double perovskite MgPb₂TeO₆ (Fm-3m, no. 225) (biaxially strained by +1.5% in the (001) plane) was studied in r2SCAN, where its lowest zone-centre optic mode frequency (negative when imaginary) equals -114.0 cm^-1.
Mo2Ir (Fm-3m) was studied in PBE, where its D(E) averaged from about 0.2 eV below to about 0.2 eV above E_F equals 0.964 states/eV per atom and its average Fermi velocity equals 3.808 10⁵ m/s.
In₃NAs₂ (I-4m2, no. 119) was studied in PBE (remark: without LO-TO splitting), where its highest Γ-point phonon frequency equals 367 cm^-1.
Within PBE+U, InCr₂Fe₃O₉ (Cmcm, no. 63) is found to have a net spin moment of 0.07 μB/atom.